- RuRhCo2Al4 [I4/mmm], -1.5% biaxial strain in the (001) plane: SevenNet-l3i5 (machine-learned potential) E_strained − E_unstrained 4.992 meV/atom, average in-plane stress (tensile positive) -4.244 GPa
- Ca2AuO2Cl [R-3m, No. 166], ε_biax = +1% in the (0001) plane: MS0 E_strained − E_unstrained 1.334 meV/atom, average in-plane stress (tensile positive) 1.228 GPa
- wolframite-type indium vanadate [P2/c, No. 13], ε_biax = +1.6% in the (001) plane: PET-OMAD-S (machine-learned potential) E_strained − E_unstrained 4.449 meV/atom, average in-plane stress (tensile positive) 3.970 GPa
- InGa6As7 [R3m, No. 160], ε_biax = -2.4% in the (0001) plane: DFT (PBEsol) E_strained − E_unstrained 13.64 meV/atom, average in-plane stress (tensile positive) -3.920 GPa